{"formula": "Ca₄GeN₄", "sg": "P2₁/c, no. 14", "case": "aluminum replacing germanium", "xc": "r²SCAN with HSE06 band edges", "ZPL energy for electron capture by the 0 charge state [eV]": 1.60, "relaxation energy for electron capture in charge state 0 [eV]": 0.61, "mean phonon energy Eph for capture of an electron by the 0 charge state [meV]": 59, "Huang–Rhys factor (lower bound) for electron capture in the 0 charge state": 10.3, "classical activation energy for non-radiative electron capture by a centre of charge 0 [eV]": 0.40, "free-to-bound emission peak (radiative electron capture, initial q = 0) [eV]": 0.99}
{"formula": "(100)-oriented Zn₂GeAs₄ surface", "sg": "Pnma, no. 62", "case": "top layer As, then Zn₂GeAs, from the bulk band edges", "xc": "HSE06 hybrid DFT", "ionisation energy [eV]": 5.2}
{"formula": "monoclinic dibarium magnesium disilicate", "xc": "r2SCAN meta-GGA", "formation energy from the elements [eV per atom]": -3.2}
{"formula": "Mg2GeO4", "sg": "Pnma", "case": "interstitial Mg", "xc": "r²SCAN with HSE06 band edges", "remark": "further charges may be stable", "no. of unpaired electrons for defect charge +2": 0.00, "no. of unpaired electrons for defect charge +1": 1, "no. of unpaired electrons for defect charge 0": 0.00}
{"formula": "K₄GeSe₄", "sg": "P4̄3n, no. 218", "case": "nitrogen replacing selenium, on the 8e position, fractional coordinates 0.4, 0.4, 0.4", "xc": "r²SCAN+rVV10 with HSE06 band edges", "(+1/0) level relative to the valence band maximum [eV]": 0.78, "(+1/0) level's depth below the conduction band minimum [eV]": 2.46, "(0/-1) level relative to the valence band maximum [eV]": 1.89, "(0/-1) level's depth below the conduction band minimum [eV]": 1.34}
{"formula": "YAM (yttrium aluminium monoclinic)", "case": "aluminum vacancy, 4e site, x = 0.22, y = 0.18, z = 0.63, in the growth limit that most favours the defect", "xc": "r²SCAN with HSE06 band edges", "remark": "further charges may be stable", "formation energy at the VBM for charge state +3 [eV]": 0.22, "formation energy at the VBM for charge state +2 [eV]": 1.37, "formation energy at the VBM for charge state +1 [eV]": 2.73, "formation energy at the VBM for charge state 0 [eV]": 4.70, "formation energy at the VBM for charge state -1 [eV]": 7.19, "formation energy at the VBM for charge state -2 [eV]": 9.66}
{"formula": "(101̄1)-oriented AlB2-type ytterbium diboride surface", "case": "top layer B, then Yb", "xc": "r2SCAN meta-GGA", "local moment on the ytterbium atoms nearest the surface [μB]": 0.03}
{"formula": "antifluorite dimagnesium germanide", "sg": "Fm3̄m, no. 225", "case": "carbon replacing germanium, optimal growth conditions for forming the defect", "xc": "r²SCAN with HSE06 band edges", "midgap formation energy [eV]": 1.71}